Calculated properties

Q: What does r²SCAN+U give for VLiF$_3$ (space group P6$_3$22, #182)?
A: The formation energy from the elements is -3.05 eV per atom.

Q: What does PBE give for AlOHF$_2$ (space group I4$_1$22, #98)?
A: The formation energy from the elements is -2.68 eV per atom.